{"formula": "the aqueous oxidation of the Ge-Ge bond of GeH-Ge at a corner of a ten-atom cage cut from germanium and capped with H, as on a (111) face (a cluster model of germanium) by HO2⁻", "case": "3 further explicit waters, etchant at 1 mol/L, multistep oxidation", "xc": "r²SCAN-D4/SMD//B3LYP-D4", "remark": "this method missed its lab check; the change with temperature is unreliable; ωB97M-V's barriers for Ge and SiGe are far above those from measured etch rates", "log10 of the Eyring rate per bond in s⁻¹ (80 °C, 1 mol/L of etchant)": -1.3}
{"formula": "aqueous cleavage of the Si-O bond of Si(CH3)3-OSi(OH)3 (a cluster model of a silylated oxide or low-k film) by H3PO4 with H3O⁺", "case": "3 more waters included explicitly, 1 mol dm⁻³ etchant with its components already associated, proceeds directly with no adduct", "xc": "ωB97M-V/SMD//B3LYP-D4", "remark": "this method missed its lab check; the change with temperature is unreliable", "log10 of the Eyring rate per bond in s⁻¹ (80 °C, 1 mol/L of preassociated etchant)": -3.7, "log10 of the Eyring rate per bond in s⁻¹ (160 °C, 1 mol/L of preassociated etchant)": -2.6}